{"formula": "hexagonal cobalt monosilicide", "sg": "No. 194", "xc": "r2SCAN", "remark": "doubtful: it includes the strain energy of another functional's geometry", "ΔE relative to P213 [meV/atom]": 702.4}